| formula | symmetry | case | functional | remark | result | measured |
|---|---|---|---|---|---|---|
| CoHf6N4 | Cmcm, No. 63 | - | r2SCAN+rVV10 | - | shear modulus G 144 GPa; Young modulus 357 GPa | - |
| Al4C2SeS | P3m1, No. 156 | - | DFT (r2SCAN) | - | magnetic moment 0.0 μB per atom | - |
| TaMo8 | I4/mmm, No. 139 | spin-orbit: if heavy | the bands' velocities (r2SCAN, with PBEsol's spin-orbit correction) | - | Drude plasma energy at the r2SCAN level, with any correction for the spin-orbit interaction 5.83 eV | - |
| ZrCu2Cd | Fm-3m, No. 225 | - | DFT (r2SCAN) | - | lowest principal value of ρ_e-ph at 300 K from r2SCAN with any correction for spin-orbit interaction 16.56 μΩ-cm | - |
| VS2I2 | P-1, No. 2 | - | r2SCAN+rVV10 | - | magnetic moment 0.0 μB per atom | - |
| antiperovskite Y3TlC | Pm-3m | (310) surface | DFT (r2SCAN) | - | work function 2.9 eV | - |
| zinc-blende BePo | F-43m | - | a thermal average over PBEsol's bands (fitted to HSE06's, with spin-orbit coupling) | - | conductivity effective mass of holes from the HSE06 band structure 0.300 mₑ | - |
| wurtz-stannite Li2CdSnS4 | - | - | hybrid DFT (HSE06) | - | computed electronic band gap 3.1 eV | band gap = 3.26 eV (orthorhombic) |
| Sc2Ni3 | Cmce, No. 64 | - | DFT (r2SCAN) | - | absolute ratio of negative- to positive-Grüneisen mode contributions to thermal expansion at 300 K, calculated with r²SCAN 0.00 %; α_V/3 at 300 K (r2SCAN, full QHA) 12.4 ×10⁻⁶ K⁻¹ | - |
| Sr3Ge2B6O16 | P-1 | - | DFT (r2SCAN) | - | computed electronic band gap 5.4 eV | - |
| wurtzite-stannite Cu2HgSiS4 | - | - | DFT (r2SCAN) | - | volume per atom 19 Å^3/atom | - |
| SrSn(PO4)2 | C2/c, No. 15 | - | DFT (r2SCAN) | - | magnetic moment 0.0 μB per atom | - |
| Zn2NiSeO6 | C2/c | - | hybrid DFT (HSE06) | without scattering by spins | κ_ph(300 K) along a from HSE06 Boltzmann transport calculations 10.34 W/(m K); bb component of the lattice thermal conductivity tensor at 300 K (BTE with HSE06 force constants) 13.46 W/(m K); lattice thermal conductivity along the c axis at 300 K (BTE, HSE06) 14.43 W/(m K); HSE06-BTE average κ_lat at 300 K with no isotope scattering 12.95 W/(m K); BTE-calculated κ_latt in the direction of easiest heat flow at 300 K (DFT-HSE06) 14.45 W/(m K) | - |
| MoNi8 | I4/mmm, No. 139 | wavelength: 633, thickness: 10 | PBEsol, from the optical spectrum | - | Drude plasma frequency 3.88 eV | - |
| BaTb2Se4 | Pnma | - | hybrid DFT (HSE06) | 4f levels left out | computed min. direct gap 2.14 eV | - |
| Sc4O5 | I4/m | (001) surface | DFT (r2SCAN) | - | work function 1.7 eV | - |
| PSe2 | P2_1, No. 4 | - | hybrid DFT (HSE06) | - | computed min. direct gap 1.69 eV | - |
| ZrSnO4 | P2/c | temperature: 300 | DFT (r2SCAN) | - | lattice thermal conductivity κ_L in the c direction at 300 K from the phonon BTE with the r2SCAN functional 13.17 W/(m K); κ_L(isotopically pure)/κ_L(natural) − 1 (r2SCAN, 300 K) 1.58 % | - |
| AgGaSnSe4 | I-4, No. 82 | - | an optimally tuned hybrid (PBE-based, with a spin-orbit correction) | - | computed difference between the minimum direct gap and the fundamental gap with the optimally tuned hybrid functional 0.00 eV | - |
| TmCu4Ag | F-43m | - | DFT (r2SCAN) | - | crystal density 10.16 g/cc; energy relative to the most stable decomposition products -51 meV/atom; density of states at the Fermi level 0.56 per eV per atom | - |
| K2Pd2Sn | Immm, No. 71 | - | r2SCAN+rVV10 | - | shear modulus G 16 GPa; Young modulus 42 GPa | - |
| YV3O9 | P2_1/m, No. 11 | - | hybrid DFT (HSE06) | - | computed min. direct gap 4.44 eV; crystal density 3.91 g/cc; energy relative to the most stable decomposition products 62 meV/atom | - |
| BeAl2Te4 | I-4, No. 82 | temperature: 300 | hybrid DFT (HSE06) | - | lattice thermal conductivity along the c axis at 300 K (BTE, HSE06) 9.43 W/(m K) | - |
| Mn3Au5 | C2/m, No. 12 | - | DFT (r2SCAN) | - | bulk modulus B 126 GPa | - |